DFT results

A15 Ta₃Au in Pm3̄n, Mn dopant on an Au site, on 1 of 8 sublattice sites by r2SCAN => lattice constant a 5.194 Å, mean distance from the doped site to its 12 nearest neighbours 2.820 Å, change in volume per atom -0.961 %
orthorhombic Ba₂AuAg₃Sn₄ in C222, K dopant on a Ba site, on 1 of 6 sublattice sites by r2SCAN => lattice constant a 6.790 Å, lattice constant b 6.832 Å, lattice constant c 11.48 Å, mean distance from the doped site to its 16 nearest neighbours 3.710 Å, change in volume per atom -0.256 %
tetragonal K₂CdTiO₄ in I4̄ by r2SCAN => lattice constant a 5.920 Å
Hf₄ZrS₈Te₂, isolated sheet by HSE06 => lattice constant a 3.730 Å, lattice constant b 32.09 Å, height between the outermost atoms 4.032 Å